optB88-vdW//rev-vdW-DF2 gives the dissociation of adsorbed Mo((CH3)3CN)(N(CH3)2) into Mo(N(CH3)2)* and (CH3)3CN* on Mo(110) (remark: the same calculation in rev-vdW-DF2 missed its lab check; no saddle was found on the path) an E_a along the proposed path (from the adsorbed reactant) of 0.11 eV.